Within MACE-MPA-0 (machine-learned potential), the (110) face of LiGaO2 (lithium gallium oxide) [I-42d] (thickness t = 4.7 Å) is found to have a specific surface energy of 1.20 J/m^2.

Within DFT-r2SCAN, the (001) face of PdIn4 [P4/nbm] (thickness t = 5.8 Å) (remark: doubtful) is found to have a specific surface energy of 0.50 J/m^2.

The (11-20) face of LiLuSTe [P3m1] (thickness t = 8.2 Å) was studied in DFT-HSE06, where its specific surface energy equals 0.55 J/m^2.

The (110) face of In6P2As3Sb [P2/m] (thickness t = 10.3 Å) was studied in rMS-RPBEl (remark: doubtful: it includes the strain energy of another functional's geometry), where its specific surface energy equals 0.38 J/m^2.

The (100) face of Rh2In2Sn [P4/mbm] (thickness t = 10.6 Å) was studied in DFT-HSE06 (remark: doubtful: it includes the strain energy of another functional's geometry), where its specific surface energy equals 1.32 J/m^2.

The (010) face of Ru2Si [Pnma] (thickness t = 6.0 Å) was studied in DFT-PBEsol, where its specific surface energy equals 2.57 J/m^2.

The (100) face of AuSnSb2 [Cmmm] (thickness t = 8.8 Å) was studied in DFT (LDA) (remark: doubtful: it includes the strain energy of another functional's geometry), where its specific surface energy equals 0.70 J/m^2.

Within DFT-r2SCAN, the (10-10) surface of Ta2Ni3Zn [P63/mmc] (12.6 Å film) is found to have a specific surface energy of 2.79 J/m^2.

The (10-10) face of KCrS2 (potassium chromium disulfide) [P-3m1] (thickness t = 9.3 Å) was studied in DFT-PBEsol, where its specific surface energy equals 0.50 J/m^2.

The (110) face of Cs2SrZn2S4 [C2/m] (thickness t = 11.8 Å) was studied in DFT-HSE06 (remark: doubtful: it includes the strain energy of another functional's geometry), where its specific surface energy equals 0.34 J/m^2.

Within DFT-r2SCAN, the (11-20) surface of Ge5Si4C [R3m] (7.6 Å film) is found to have a specific surface energy of 0.99 J/m^2.

The (100) face of IrGe [Pnma] (thickness t = 13.9 Å) was studied in DFT-HSE06 (remark: doubtful: it includes the strain energy of another functional's geometry), where its specific surface energy equals 2.31 J/m^2.

The (11-20) face of TaWC2 [P-6m2] (thickness t = 4.4 Å) was studied in DFT-HSE06 (remark: doubtful: it includes the strain energy of another functional's geometry), where its specific surface energy equals 3.50 J/m^2.

Within DFT-r2SCAN, the (11-20) surface of Nb4AuSiC2 [P-6m2] (7.9 Å film) is found to have a specific surface energy of 2.39 J/m^2.

Within DFT-r2SCAN, the (001) face of WCr [P4/nmm] (thickness t = 12.0 Å) is found to have a specific surface energy of 4.14 J/m^2.

Within PET-OMat-S (machine-learned potential), the (100) surface of SrFeB [P4/nmm] (5.5 Å film) is found to have a specific surface energy of 1.15 J/m^2.

The (11-20) face of Ga2Al2NP3 [P3m1] (thickness t = 7.3 Å) was studied in DFT-HSE06 (remark: doubtful: it includes the strain energy of another functional's geometry), where its specific surface energy equals 0.43 J/m^2.

The (100) face of NaCuZrTe3 [Pnma] (thickness t = 7.4 Å) was studied in DFT-PBEsol, where its specific surface energy equals 0.18 J/m^2.

Within PET-OMAD-S (machine-learned potential), the (110) face of MoCu [P4/mmm] (thickness t = 9.0 Å) is found to have a specific surface energy of 2.51 J/m^2.

The (110) face of Cu2SnS2Se [Cmc21] (thickness t = 5.8 Å) was studied in WC (remark: doubtful: it includes the strain energy of another functional's geometry), where its specific surface energy equals 0.44 J/m^2.

Within DFT (LDA), the (100) face of CdZn2Te3 [Cmc21] (thickness t = 13.1 Å) (remark: doubtful: it includes the strain energy of another functional's geometry) is found to have a specific surface energy of 0.42 J/m^2.

Within DFT-PBEsol, the (11-20) face of MgO (magnesia) [P63mc] (thickness t = 8.1 Å) is found to have a specific surface energy of 1.42 J/m^2. Experimentally, MgO (phase not stated) has a surface energy of 1.2 J/m² (single crystal, 77 K, approximate mean effective surface energy to initiate cleavage, pre-cracked and tested at -196 C, double-cantilever beam cleavage).

Within DFT-HSE06, the (100) face of La2Rh2Pd [Immm] (thickness t = 4.6 Å) (remark: doubtful: it includes the strain energy of another functional's geometry) is found to have a specific surface energy of 1.04 J/m^2.

The (001) face of Rb2SrSnTe4 [I-42m] (thickness t = 11.9 Å) was studied in r²SCAN+SOC (remark: doubtful: it includes the strain energy of another functional's geometry), where its specific surface energy equals 0.47 J/m^2.

The (110) surface of Ti3MoCu2 [P4/mmm] (8.9 Å film) was studied in r²SCAN+SOC, where its specific surface energy equals 2.08 J/m^2.

Within PET-OMat-S (machine-learned potential), the (100) face of AlBN2 [P-4m2] (thickness t = 12.6 Å) is found to have a specific surface energy of 1.75 J/m^2.

The (11-20) face of CsLaTe2 [R-3m] (thickness t = 9.4 Å) was studied in DFT-PBEsol, where its specific surface energy equals 0.43 J/m^2.

The (010) surface of PdSe2 [Pa-3] (6.0 Å film) was studied in vdW-DF-cx (remark: doubtful: it includes the strain energy of another functional's geometry), where its specific surface energy equals 0.46 J/m^2.

The (11-20) face of BeCdZnTe3 [P3m1] (thickness t = 8.5 Å) was studied in mBEEF (remark: doubtful: it includes the strain energy of another functional's geometry), where its specific surface energy equals 0.18 J/m^2.

The (001) face of NbSn2 [I4/mmm] (thickness t = 18.5 Å) was studied in DFT-PBEsol, where its specific surface energy equals 1.15 J/m^2.

The (11-20) face of Na2ZrTeO6 [R-3] (thickness t = 5.5 Å) was studied in SevenNet-l3i5+D3(BJ) (machine-learned potential), where its specific surface energy equals 1.21 J/m^2.

The (100) face of ThCuPO [P4/nmm] (thickness t = 11.6 Å) was studied in DFT-PBEsol, where its specific surface energy equals 1.57 J/m^2.